First-principles data

Formula; Case; Functional; Remark; Quadrupole coupling C_Q of ⁶⁷Zn [MHz]
amorphous InGaZnO4 of low density (4.75 g/cm³); "Zn atom (bonded to 4 O; 2.77 Å from the defect) at interstitial H (charge -1; as a hydroxyl; nearest metals In at 2.5 Å, Zn at 2.6 Å, In at 2.8 Å, Zn at 2.8 Å and Zn at 2.8 Å)"; LAK on r²SCAN geometries; "such values missed their lab check; a learned potential made the glass; metals trap two of the electrons, and in HSE06 such forms are almost never as stable as charge +1; includes a lasting rearrangement of the glass"; -14.5